[transition-state theory on rev-vdW-DF2//r2SCAN+rVV10 (no better than guessing on published processes)] bare W(110) against amorphous Si₃N₄ having 4.3 NH₂ and 4.3 NH sites per nm², initial uptake of HfCl4 after the inhibitor 2,2,6,6-tetramethyl-3,5-heptanedione (enol) (100 Pa; a layer with a one-molecule gap in each cell wherever it stays), precursor pressure at the surface 10 Pa (remark: this method missed its lab check on sticking probabilities; first steps on ideal surfaces, not a film's selectivity; one patch of a glass that a learned potential made; the slab has a lower form; this approach missed its lab check on selectivity; uptake on Si3N4 may be too high; uptake on W(110) may be too high): log10 of the relative uptake rate on W(110) versus Si₃N₄ at 150 °C = 0.0, log10 of the relative uptake rate on W(110) versus Si₃N₄ at 250 °C = 0.0, log10 of the relative uptake rate on W(110) versus Si₃N₄ at 350 °C = 0.0
[r2SCAN+rVV10] 180° domain boundary on (112̄0) in wurtzite AgI, armchair IDB, -3% biaxial strain in the c-plane (remark: this method missed its lab check): lattice expansion perpendicular to the wall plane = -25 pm
[r2SCAN on r2SCAN+rVV10 geometries] hydroxylated α-Al2O3(0001), with 15.3 bridging OH per nm², C atom (in C13H17HfO; bonded to H, 2 C and Hf; C-C 1.45 to 1.46 Å, C-Hf 2.49 Å) of the adsorbed product of the step O-H* + Hf(MeCp)2Me(OMe) → O-Hf(MeCp)2(OMe)* + CH4, coverage 0.73 per nm² (remark: the product may have lower forms): ground-state Bader charge of C = -0.34 e, Bader charge of C with the core hole (hole charge included) = -1.28 e, adsorbate Bader electron gain in the core-hole state (overstates charge transfer) = 0.13
[HSE06] non-crystalline Al₂O₃ on (001)-oriented In₂O₃ in the bixbyite structure, Al atom (bonded to 4 O at 1.73 to 1.83 Å; 1.0 Å into the amorphous Al2O3 from the interface) in a stack (remark: one small model of the interface): ground-state Al partial charge from intrinsic atomic orbitals = 1.31 e
[LDA] wz-GaN:Mg,Ta with 8.33% Mg and 4.17% Ta as percentages of all cation sites, zero external stress, random alloy modelled by one Ga₄₂Mg₄Ta₂N₄₈ SQS (remark: not checked against measurements): a-axis lattice constant = 3.179 Å, lattice parameter c = 5.157 Å
[LAK with a full core hole on r2SCAN geometries] glassy InGaZnO₄, O atom (neighbours Ga at 1.91 Å (which has 4 O), Zn at 1.93 Å (4 O), Zn at 2.13 Å (4 O), In at 2.18 Å (3 O); 2.52 Å from the defect) at an O vacancy (charge 0; the missing O was bonded to 3 In and 1 Zn; nearest metals In at 1.3 Å, In at 2.1 Å, Zn at 2.2 Å, In at 2.9 Å and Ga at 3.0 Å), 1 eV line broadening, absolute energy scale set by the measured peak of ZnO (remark: such values missed their lab check; a learned potential made the glass): oxygen K-edge photoabsorption onset (defined by σ reaching 0.25 Mb) = 531.80 eV, centre of gravity of the oxygen K-edge X-ray absorption spectrum over 528–548 eV = 538.41 eV, X-ray absorption peak energy E_p (O K edge, 1st of 2 peaks) = 535.7 eV, hν at the 2nd of 2 O K-edge absorption maxima = 537.4 eV
[r2SCAN-D4//PBE0-D3(BJ)] gas-phase reaction ScCl3 + NH3 → ScCl2(NH2) + HCl (remark: not checked against measurements): ΔH_rxn at 298 K = 92.3 kJ mol⁻¹
[transition-state theory on ωB97M-V//r2SCAN+rVV10] methyl-terminated amorphous SiO₂ with residual OH (2.8 Si-CH₃ and 1.4 OH per nm²), a model of SiOCH, reaction C-H* + RuO4 → C-(RuO4·H)* at a full inhibitor layer of butyltrihydroxysilane (bound by Si(nBu)(OH)3 → SiC4H11O3* + H*; 2.8 per nm²), A = 1.45 nm², P = 10 Pa (remark: not checked against measurements; an unconfirmed saddle; one patch of a glass that a learned potential made; the slab may have a lower form; with estimated vibrations): log10 k_fwd (k_fwd in s⁻¹, adsorbed reactant) at 250 °C = -1.8